Simulation summary

| Crystal | Case | Functional | Remark | E_mix (reference: Sn2S3Se and Hf2S3Se sheets of the same type) [meV per atom] |
|---|---|---|---|---|
| HfSnS3Se | 2D slab | hybrid DFT (HSE06) | doubtful: it includes the strain energy of another functional's geometry | 56.04 |